DFT results

Q: What does harmonic transition-state theory on rev-vdW-DF2 give for SiH$_{2}$I$_{2}$* → SiH$_{2}$I* + I* on Ni/Si-terminated NiSi(111) with 5.2 I/nm² preadsorbed (1.16 nm² cell) (remark: this method missed its lab check on clean surfaces' barriers; it may split as it lands; the surface itself rearranges)?
A: The log10(k$_{f}$/s⁻¹) at 200 °C is -3.5, the log10(k$_{f}$/s⁻¹) at 300 °C is -0.7 and the log10(k$_{f}$/s⁻¹) at 400 °C is 1.2.

Q: What does harmonic transition-state theory on RPBE//rev-vdW-DF2 give for SiCl$_{2}$* → SiCl* + Cl* on O-precovered, Si-terminated Mo$_{3}$Si(110) (11.8 O/nm²) (1.35 nm² cell) (remark: the layer has a lower arrangement that the search missed; the saddle has no imaginary mode on a rigid slab; the surface itself rearranges; the layer rearranges into a higher form than its reference, and a lower one may exist; any barrier to entering the layer is left out)?
A: The log10 of the reactive sticking probability at 300 °C, assuming no blocking by the layer is -1.8.

Q: What does DD-PBE0 on HSE06 geometries give for Se replacing O (SeO) in monoclinic HfO$_{2}$ [P2$_{1}$/c] (charge +1, spin 1/2, on the O site with 3 Hf at a mean 2.08 Å, about C1 symmetry, nucleus: O with 4 Hf at 2.13 to 2.32 Å, 2.93 Å from the atom with the most spin) (remark: this charge is never the stable one)?
A: The a$_{iso}$(¹⁷O) is -9.46 MHz, the ¹⁷O dipolar hyperfine coupling T (A∥ = a$_{iso}$ + 2T) is -2.92 MHz, the ¹⁷O quadrupole coupling constant is -1.02 MHz and the Voronoi spin population of the atom is 0.019 electrons.

Q: What does transition-state theory on rev-vdW-DF2//r2SCAN+rVV10 give for the etch step (*O)3Si(OH) + HF(g) + HF(g) → (*O)2SiF(OH) + *OH + HF(g) (HF breaking the Si-O back bond, with a second HF as the proton's relay) on a-SiO$_{2}$ with 4.1 OH/nm² (at a site where one Si atom starts bonded to O at 1.60, O at 1.63, O at 1.64, O at 1.64 Å, 1.45 nm² cell) (remark: r2SCAN+rVV10 missed its lab check on barriers; one patch of a glass that a learned potential made; one site of one small amorphous model; the surface is metastable, as it has a lower form)?
A: The log10 k (k in s⁻¹) at 25 °C, starting from the adsorbed state is -7.8, the log10 k (k in s⁻¹) at 250 °C, starting from the adsorbed state is 0.7 and the log10 k (k in s⁻¹) at 600 °C, starting from the adsorbed state is 5.2.